Computed values

formula, method, remark, thermochemical threshold E_th(0 K) [eV]
the gas-phase dissociative electron attachment e⁻ + IrO2H2 → IrO2H + H⁻, PBE0-D3(BJ)//ωB97X-D3(BJ), not checked against measurements, 1.31